hcp Ru(0001) / 7.2 C atoms per nm² / CsCl-type RuAl(110) junction, listed from the bottom up, matched at 15:8 surface cells, strained by up to 2%, close-packed rows parallel; PBEsol + Landauer transport (remark: the same calculation in r2SCAN missed its lab check on sharp joins of pure metals; an idealized interface); area-normalized resistance: 1.64 fΩ m²; average electron reflection coefficient, incident from the bottom Ru: 73.8 %; mean interface reflection probability for electrons from the upper RuAl: 68.2 %; ballistic Landauer conductance per unit area: 0.4331 ×10¹⁵ S/m²
B1-phase Al0.83Sc0.17N with Gd occupying 2.08% of cation sites, stress-free, one quasi-random Al39Sc8GdN48 cell; LDA (remark: not checked against measurements); a lattice parameter: 4.125 Å